linear response in PBEsol run on NiCoSi4 (space group P4/mmm, #123) finished: electron-phonon coupling constant λ = 0.22
GGA-PBEsol run on Sr3Ra (space group P63/mmc, #194) finished: calculated density = 3.67 g cm⁻³, DOS at the Fermi level = 1.29 per eV per atom
PBE with spin-orbit coupling run on PbPtSe (space group P3121) finished: mean PBE spin splitting at EF = 109 meV
r²SCAN run on Li3AgH (space group P4/mmm) finished: formation energy per atom = -0.20 eV atom⁻¹
r²SCAN run on HfLiRbTe3 (space group Pnma, #62) (remark: without LO-TO splitting) finished: highest phonon wavenumber at q = 0 (without LO–TO splitting) = 360 cm^-1
r²SCAN+rVV10 run on VUCsO6 (space group P21/c, #14) finished: total (electronic + ionic) dielectric constant = 11.1
r²SCAN run on ThSbTe (space group P4/nmm) finished: ρph(300 K) along the most conductive axis = 20.80 μΩ-cm, resistivity anisotropy ρ_max/ρ_min = 19.78, phonon-limited resistivity at 77 K from the Ziman formula (r2SCAN) = 6.18 μΩ-cm, r2SCAN relative temperature coefficient of the electron-phonon resistivity, d(ln ρ)/dT, at 300 K = 0.345 % per K, Drude momentum relaxation time at T = 300 K calculated with r²SCAN = 9.4 fs, unscreened plasma frequency ωp from the r²SCAN functional = 4.14 eV
r²SCAN run on ordered BiSI0.5Br0.5 (space group Pmc21, #26) finished: maximum eigenvalue of the hole effective-mass tensor = 2.53 m_e, separation ΔE between the top valence band and the next lower band at the hole band edge = 0.04 eV, closest approach in energy of the next band to the lowest conduction band in the vicinity of the CBM = 0.00 eV, minimum energy spacing between the highest and second-highest valence bands near the band edge = 0.00 eV, r2SCAN limited electron DOS effective mass = 1.28 m_e